Computed values

With r²SCAN, we obtain for LaYSc2 in #38 an intraband plasma frequency of 1.83 eV, a Fermi-surface rms average of v_F of 1.99 ×10⁵ m/s, an interconnect figure of merit ρλ of 32.5 ×10⁻¹⁶ Ω m², a smallest principal plasma frequency of 1.46 eV, a largest principal plasma frequency of 2.21 eV and a ρλ along the most favorable axis of 23.2 ×10⁻¹⁶ Ω m².
With r²SCAN, we obtain for RbIn(SeO4)2 in #148 a Se 4p PDOS per atom integrated over occupied states of 1.4, an occupied Se 4p band centre relative to the VBM of -5.03 eV, an O 2p PDOS per atom integrated over occupied states of 4.9 and an occupied O 2p band centre relative to the VBM of -1.92 eV.
Calculations on Ti3AuCN in #164 with r²SCAN yield an interband contribution to ε_2 at 0.5 eV of 79, an interband contribution to ε_2 at 0.75 eV of 71, an interband contribution to ε_2 at 1 eV of 53, an interband contribution to ε_2 at 1.25 eV of 39, an interband contribution to ε_2 at 1.5 eV of 29 and an interband contribution to ε_2 at 2 eV of 18.
With r2SCAN+U, we obtain for K2FeMo2O8·2H2O in #2 a V_zz(K) of 1.79 ×10²¹ V/m², a (V_xx − V_yy)/V_zz at the K site of 0.84, an abs(C_Q) for K of 2.61 MHz, a highest-frequency K NQR line of 1.45 MHz, a V_zz(Fe) of 18.2 ×10²¹ V/m² and a (V_xx − V_yy)/V_zz at the Fe site of 0.03.
With r2SCAN+U, we obtain for NiPdAlF6 in C2/c a bulk/shear modulus ratio of 3.21, a longitudinal sound velocity v_L of 4.41 km/s, a transverse sound velocity of 2.07 km/s, an average sound velocity of 2.33 km/s, a Debye temperature θ_D of 296 K and a κ_min of 0.87 W/mK.
With r2SCAN shifted to the HSE06 gap, we obtain for ZnGaPS in #160 an absorption threshold for vertical transitions at α = 1 μm⁻¹ of 3.06 eV, a calculated absorption threshold measured from the band-gap energy of 0.28 eV, an absorption threshold for vertical transitions at α = 10 μm⁻¹ of 3.67 eV, a coefficient of direct absorption for 589 nm light of 0.00 per μm and a theoretical maximum power conversion efficiency of a 0.5 μm thick solar cell from direct absorption of 4.4 %.
Calculations on EuCuGa3 in #107 with r²SCAN yield a CIELAB lightness L* of 80, an a* coordinate in CIELAB color space of -1, a b* of 5 and a C*_ab of 5.
Calculations on Fe2RhIr6 in #2 with r²SCAN yield a shear modulus of 150 GPa, a Young's modulus E of 386 GPa, a lateral contraction ratio ν of 0.29, a density of 18.4 g/cm3, a B of 302 GPa and a universal anisotropy index A^U of 0.08.
Calculations on CsNaYCl5 in #15 with r2SCAN+rVV10 yield an electron effective mass m* of 2.00 mₑ.
With r²SCAN, we obtain for Sr3Rh4Al12 in #194 a reflectance trough wavelength of 670 nm and a reflectivity at the dip of 42 %.
With r²SCAN, we obtain for Y3Pt4Ge13 in #161 a shortest Ge–Ge bond length of 2.51 Å, a minimum Pt–Ge interatomic distance of 2.53 Å and a minimum Y–Ge interatomic distance of 3.02 Å.
With r²SCAN, we obtain for Sc3AgGa3 in #12 a density of states at the Fermi level of 0.66 per eV per atom.